Calculations on InZn2P2 (I4/mmm) with PET-OMAD-S (machine-learned potential) yield an elastic constant C11 of 93.93 GPa, an elastic constant C12 of 26.88 GPa, an elastic constant C13 of 38.85 GPa, an elastic constant C33 of 71.07 GPa and an elastic constant C44 of -8.69 GPa.

With r2SCAN meta-GGA, we obtain for PbS (R3m) (remark: doubtful: the cell is unstable against strain in DFT) an elastic constant C11 of 52.90 GPa, an elastic constant C12 of 56.90 GPa, an elastic constant C13 of 6.76 GPa, an elastic constant C33 of 48.76 GPa and an elastic constant C44 of 12.02 GPa.